| Crystal | Space group | Case | Method | Remark | Formation energy [eV] |
|---|---|---|---|---|---|
| monoclinic Zr5P2Se4 | C2/m, No. 12 | neutral phosphorus-on-zirconium antisite (P_Zr) (site 3 of 3), 33-atom supercell, referenced to the pure elements | r2SCAN+D3(BJ) | - | 4.19 |
| cubic RuIr3 intermetallic | Pm-3m, No. 221 | neutral vacancy on the ruthenium sublattice (V_Ru), in the ruthenium-rich limit, using a cell of 32 atoms | r2SCAN | - | 1.56 |
| tetragonal Mg6LaSc intermetallic | P4/mmm, No. 123 | neutral scandium-on-magnesium antisite (Sc_Mg) (next to 2 La, 10 Mg and 2 Sc), 32-atom supercell, referenced to the pure elements | MACE-MPA-0 (machine-learned potential) | - | 0.54 |
| tetragonal Ti3V2CN4 | I4mm, No. 107 | neutral vacancy on the nitrogen sublattice (v_N) (site 2 of 4), 50-atom supercell, referenced to the pure elements | r2SCAN+D3(BJ)-ATM | - | 2.76 |
| Ti6Al2N | P-3m1 | neutral Ti-on-Al antisite, 27-atom cell, from the pure elements | r2SCAN+rVV10 | - | 1.46 |
| Sr2MgRhO6 | I4/m | neutral O vacancy (4-fold site), 30-atom cell, from the pure elements | SevenNet-0 (machine-learned potential) | not the ground state | 0.48 |
| Sc5Al3N8 | P4mm | neutral Sc vacancy (site 1 of 4), 32-atom cell, from the pure elements | SevenNet-l3i5 (machine-learned potential) | - | 7.90 |
| tetragonal NaAg2PS4 | I-42m, No. 121 | neutral vacancy on the silver sublattice (V_Ag), 32-atom supercell, referenced to the pure elements | r2SCAN+D3(BJ)-ATM | doubtful: it includes the strain energy of another functional's geometry | 0.83 |
| Sc2AuGa3 | P3m1 | neutral Au vacancy, 36-atom cell, from the pure elements | PET-OMAD-S (machine-learned potential) | - | 2.36 |
| trigonal Mg3Y3Pt2Cu intermetallic | P31m, No. 157 | neutral magnesium-on-yttrium antisite (Mg_Y), 27-atom supercell, referenced to the pure elements | HSE06 | doubtful: it includes the strain energy of another functional's geometry | 0.92 |
| monoclinic WMo3Se2Te6 | Cm, No. 8 | neutral selenium-on-tellurium antisite (Se_Te) (site 4 of 6), 24-atom supercell, referenced to the pure elements | HSE06 | doubtful: it includes the strain energy of another functional's geometry | -0.57 |
| Sr2Ca2Au | C2/m | neutral Ca vacancy (site 2 of 2), 30-atom cell, from the pure elements | PBEsol | doubtful: a label or description may not fit the structure that was computed | 0.87 |
| LiYbCu2P2 | P-3m1 | neutral P-on-Cu antisite, 24-atom cell, from the pure elements | PBEsol | - | 1.58 |
| orthorhombic magnesium scandium aluminum oxide MgScAlO4 | Imma, No. 74 | neutral vacancy on the scandium sublattice (V_Sc), 28-atom supercell, referenced to the pure elements | PBEsol | - | 13.00 |
| Sc6Au5Ga | C2/m | neutral Au vacancy (12-fold site), 36-atom cell, from the pure elements | r2SCAN | - | 2.12 |
| tetragonal palladium platinum cobalt germanide PdPtCo2Ge2 | P4mm, No. 99 | neutral cobalt-on-platinum antisite (Co_Pt), 24-atom supercell, referenced to the pure elements | PBEsol | - | 0.93 |
| Mo2Se3Te | Pm | neutral Se-on-Te antisite, 24-atom cell, from the pure elements | r2SCAN | doubtful: it includes the strain energy of another functional's geometry | -0.39 |
| cubic Ti6ZnSn intermetallic | Pm-3, No. 200 | neutral interstitial hydrogen atom (H_i), 32-atom supercell, referenced to the pure elements | PET-OMAD-S (machine-learned potential) | - | -0.75 |
| trigonal scandium indium gallium nitride ScInGaN3 | P3m1, No. 156 | neutral vacancy on the gallium sublattice (V_Ga) (site 1 of 2), 36-atom supercell, referenced to the pure elements | HSE06 | doubtful: it includes the strain energy of another functional's geometry | 7.07 |
| tetragonal Zr2CoAl8 intermetallic | P4/mmm, No. 123 | neutral vacancy on the aluminum sublattice (V_Al) (site 3 of 3), 33-atom supercell, referenced to the pure elements | PBEsol | - | 1.98 |
| tetragonal CoAl5 intermetallic | I4/mcm, No. 140 | neutral aluminum-on-cobalt antisite (Al_Co), in the cobalt-rich limit, using a cell of 24 atoms | PET-OMat-S (machine-learned potential) | - | 3.29 |
| tetragonal Ag5Al3 intermetallic | P-4m2, No. 115 | neutral interstitial boron atom (B_i), in the silver-rich limit, using a cell of 32 atoms | MACE-MPA-0 (machine-learned potential) | - | 2.32 |
| Mg2Zn3S5 | Imm2 | neutral S interstitial, 30-atom cell, from the pure elements | MACE-MPA-0 (machine-learned potential) | - | 1.55 |
| monoclinic scandium palladium germanide Sc2Pd2Ge3 | P2_1/m, No. 11 | neutral vacancy on the scandium sublattice (V_Sc) (12-fold site), 28-atom supercell, referenced to the pure elements | PBEsol | - | 3.14 |
| rhombohedral Au2Ni3Sn2 intermetallic | R-3m, No. 166 | neutral interstitial gold (Au_i), 28-atom supercell, referenced to the pure elements | r2SCAN | - | 1.17 |
| hexagonal ordered Si0.5Ge0.5 | P6_3mc, No. 186 | neutral vacancy on the silicon sublattice (V_Si) (site 1 of 3), in the germanium-rich limit, using a cell of 36 atoms | r2SCAN | doubtful | 2.53 |
| monoclinic Sr3Pt8Zn intermetallic | Cm, No. 8 | neutral vacancy on the platinum sublattice (V_Pt) (site 2 of 4), 36-atom supercell, referenced to the pure elements | rev-vdW-DF2 | doubtful: it includes the strain energy of another functional's geometry | 2.10 |
| Mg4CdZn3O8 | P3m1 | neutral Zn-on-Mg antisite (site 4 of 4), 48-atom cell, from the pure elements | SevenNet-l3i5 (machine-learned potential) | - | 2.35 |
| orthorhombic barium palladium germanide BaPd3Ge | Imma, No. 74 | neutral vacancy on the palladium sublattice (V_Pd) (site 2 of 2), 30-atom supercell, referenced to the pure elements | HSE06 | doubtful: it includes the strain energy of another functional's geometry | 1.33 |
| monoclinic Sr2Au6AgZn intermetallic | C2/m, No. 12 | neutral vacancy on the gold sublattice (V_Au) (site 1 of 2), 30-atom supercell, referenced to the pure elements | HSE06 | doubtful: it includes the strain energy of another functional's geometry | 0.47 |
| monoclinic hafnium palladium silicide HfPdSi | P2_1/m, No. 11 | neutral vacancy on the hafnium sublattice (V_Hf) (next to 5 Hf, 5 Pd and 5 Si), 36-atom supercell, referenced to the pure elements | r2SCAN | - | 3.54 |
| Ga3Al4P6As | R3m | neutral Al-on-Ga antisite (next to 1 As and 3 P), 42-atom cell, from the pure elements | WC | doubtful: it includes the strain energy of another functional's geometry | -0.40 |